r²SCAN+rVV10 gives initially bare monoclinic HfO2(-111), after adsorbing 1.5 HCl per nm² (1.31 nm² cell) a ⟨q_Bader⟩ before modification, surface Hf sites taking up 1 added Cl of 2.69 e, a Q_Bader (mean, after modification) of surface Hf bonded to 1 added Cl of 2.69 e, a mean Hf–O back-bond length before modification, for back bonds that stay intact, surface Hf bonded to 1 of the added Cl of 2.098 Å and a final mean length of surviving Hf–O back bonds at surface Hf coordinated by 1 added Cl of 2.151 Å.
r²SCAN+rVV10 predicts that hydroxylated monoclinic ZrO₂(1̄11) with a bridging OH coverage of 4.5 per nm², in which 4.5 OH per nm² have been replaced by F (surface area of 1.33 nm² per cell) has a ⟨q_Bader⟩ before modification, surface Zr sites taking up 1 added F of 2.68 e, a Q_Bader (mean, after modification) of surface Zr bonded to 1 added F of 2.70 e, a mean Zr–O back-bond length before modification, for back bonds that stay intact, surface Zr bonded to 1 of the added F of 2.169 Å and a final mean length of surviving Zr–O back bonds at surface Zr coordinated by 1 added F of 2.166 Å.
r²SCAN+rVV10 gives the initially bare (110) surface of rutile TiO₂ after exchanging 1.7 oxygen atoms per square nanometer for 2 fluorine atoms apiece (surface area of 1.15 nm² per cell) (remark: a rebuilt layer, which a real surface needn't reach; sensitive to the slab's thickness) a ⟨q_Bader⟩ before modification, surface Ti sites taking up 1 added F of 2.33 e, a Q_Bader (mean, after modification) of surface Ti bonded to 1 added F of 2.38 e, a mean Ti–O back-bond length before modification, for back bonds that stay intact, surface Ti bonded to 1 of the added F of 1.980 Å and a final mean length of surviving Ti–O back bonds at surface Ti coordinated by 1 added F of 1.966 Å.
r²SCAN+rVV10 predicts that Cl-terminated Si₀.₅Ge₀.₅(100)-(2×1) (one Cl per dimer atom) after adsorption of 13.1 O atoms/nm² (surface area of 1.23 nm² per cell) (remark: a rebuilt layer, which a real surface needn't reach; one random arrangement of the alloy) has a mean q_Bader(Ge) before modification, lifted surface Ge bonded to 1 added O atoms of 0.44 e and a mean net Bader charge after modification, lifted surface Ge atoms bonded to 1 added O atoms of 1.26 e.